Computed values

Calculations on zinc tungsten oxide (ZnW2O6) (Pmn21) with r2SCAN+U yield a bulk modulus of 159 GPa.